DFT results

orthorhombic AsB₃Ga₂InSb₅ in Pmm2 by r²SCAN => density of states N(E) averaged over approximately EF ± 0.4 eV 0.070 states/eV per atom, formation energy referenced to the Pmm2 phases of Ga₂B₄AsSb₅ and Ga₂In₄AsSb₅ 117.5 meV atom⁻¹
monoclinic Au₂In₃P₃Sb₂ in Cm by r²SCAN => density of states N(E) averaged over approximately EF ± 0.4 eV 0.451 states/eV per atom
monoclinic Ga₆N₅Sb in Pm, neutral gallium vacancy (site 4 of 6), cell size N_atoms = 24 by r2SCAN+SOC => density of states N(E) averaged over approximately EF ± 0.4 eV 0.290 states/eV per atom
rhombohedral CoGa₄Ir₂ in R3̄m, neutral cobalt-on-gallium antisite (13-fold site), cell size N_atoms = 28 by HSE => density of states N(E) averaged over approximately EF ± 0.4 eV 0.274 states/eV per atom, spin polarization near the Fermi level -28.62 %, net μ_spin per cell 8.136 μ_B, maximum site-projected spin moment 2.233 μ_B
tetragonal Ga₁₁Ti₄Zn in P4mm, hafnium dopant on a titanium site (site 2 of 4), Hf doping level: 25% by LDA => density of states N(E) averaged over approximately EF ± 0.4 eV 0.283 states/eV per atom
cubic Cr₄GaNiS₈ in F4̄3m, neutral sulfur-on-chromium antisite, cell size N_atoms = 28 by optPBE-vdW => density of states N(E) averaged over approximately EF ± 0.4 eV 0.367 states/eV per atom, spin polarization near the Fermi level 44.27 %, net μ_spin per cell 19.55 μ_B, maximum site-projected spin moment 2.739 μ_B
tetragonal Ag₂PdY₃ in P4/mmm, nickel dopant on a palladium site, substitution level 1/4 by r2SCAN+rVV10 => density of states N(E) averaged over approximately EF ± 0.4 eV 0.686 states/eV per atom
trigonal Ag₇Au₃Sn in P3m1, neutral native tin interstitial, cell size N_atoms = 33 by GGA-PBEsol => density of states N(E) averaged over approximately EF ± 0.4 eV 0.290 states/eV per atom
Co2NiAl3 in P4/mmm by mBEEF => density of states N(E) averaged over approximately EF ± 0.4 eV 0.507 states/eV per atom
cubic InNiRuZr in F4̄3m by GGA-PBEsol => density of states N(E) averaged over approximately EF ± 0.4 eV 0.664 states/eV per atom
tetragonal AuNb₃ in P4/mmm, cadmium dopant on a gold site, substitution level 1/8 by GGA-PBEsol => density of states N(E) averaged over approximately EF ± 0.4 eV 0.882 states/eV per atom
monoclinic Ga₇Ni₅Sc in C2 by HSE (remark: doubtful: the average over energy may be far from the value at the Fermi level itself, and can even change the other way) => density of states N(E) averaged over approximately EF ± 0.4 eV 0.339 states/eV per atom
delafossite CoO₂Pt, vanadium dopant on a platinum site, substitution level 1/7 by GGA-PBEsol => density of states N(E) averaged over approximately EF ± 0.4 eV 0.328 states/eV per atom, spin polarization near the Fermi level 31.97 %, net μ_spin per cell 2.07 μ_B, maximum site-projected spin moment 1.266 μ_B
tetragonal MgNiTi in P4/nmm by r²SCAN => density of states N(E) averaged over approximately EF ± 0.4 eV 0.783 states/eV per atom
rhombohedral Ag₄BaMg₂Zn in R3̄m, neutral native barium interstitial, cell size N_atoms = 32 by GGA-PBEsol => density of states N(E) averaged over approximately EF ± 0.4 eV 0.439 states/eV per atom
rhombohedral Au₃In₃Sb in R3̄ by r²SCAN => density of states N(E) averaged over approximately EF ± 0.4 eV 0.367 states/eV per atom